* interstitial-type O defect near the boundary of non-crystalline HfO₂ on non-crystalline In₂O₃, depth 2.9 Å in amorphous In₂O₃ measured from interface 2, bonds to 1 Hf and 2 In in the +1 charge state and to 4 In in the -2 state: HISS (remark: one site in one model; a metastable level in HSE06; not converged with the cell's size; its depth differs with its charge; the same calculation in HSE06 missed its lab check) transition level above valence band of amorphous In2O3 (-1/-2) 1.68 eV